When a neutral Sc atom on Al's site in AlN(000-1) covered with H (3/4 of top-layer atoms capped by H, 1.00 nm² supercell) is calculated with r2SCAN+rVV10, the mean length of the Sc atom's bonds to the host (in the second atomic layer) is 2.06 Å, the mean length of the Sc atom's bonds to the host (in the fourth atomic layer) is 2.19 Å and the mean length of the Sc atom's bonds to the host (in the sixth atomic layer) is 2.05 Å.